Task: estimate the B3LYP result for ordered Si0.5Ge2.5N4 (space group Pm) (+1.6% (001) biaxial strain).
Answer: calculated band gap 4.24 eV

Task: estimate the RPBE result for Mg3Zn3SSe5 (space group P3m1).
Answer: calculated band gap 1.92 eV

Task: estimate the HSE06@PBE result for SiCO4 (space group C2).
Answer: calculated band gap 8.23 eV

In experiments on unstrained HfO2 (phase not stated), the band gap is 5.68 eV (approximate value).
Q: What does GW (G₀W₀@PBE) give for HfO2 (space group P42/nmc) (+1% biaxial strain in the (001) plane)?
A: The calculated band gap is 5.97 eV.

Experimentally, unstrained InP (sphalerite, F-43m) has a band gap of 1.35 eV (at Γ).
Task: estimate the PBE0@PBE result for cubic indium(III) phosphide (space group F-43m) ((001)-plane biaxial strain: +2%, cell clamped out of plane).
Answer: calculated band gap 1.69 eV

Q: What does GW (G₀W₀@PBE) give for YAlBN3 (space group P3m1)?
A: The calculated band gap is 2.48 eV.

Task: estimate the mBJ result for TlGeI3 (space group R3m).
Answer: calculated band gap 1.20 eV

Q: What does PBE give for a nanosheet of hafnium(IV) selenide (HfSe2) (uniaxial strain of +1.6% in the sheet plane, transverse to the shortest primitive vector)?
A: The calculated band gap is 0.44 eV.

Task: estimate the PBEsol result for ordered Sn0.5Si0.5S2 (space group F-43m).
Answer: calculated band gap 0.00 eV

As measured, CdSnP2 (I-42d) at ambient pressure has a band gap of 1.14 eV.
Task: estimate the PBE result for CdSnP2 (space group P3m1) (at 3 GPa).
Answer: calculated band gap 0.00 eV

Q: What does optB88-vdW give for SnPt2Se6 (space group P-3m1) (+2% (0001) biaxial strain)?
A: The calculated band gap is 0.00 eV.

Task: estimate the LAK result for Pt3NiSi4 (space group Pm) (-1% (010) biaxial strain).
Answer: calculated band gap 0.00 eV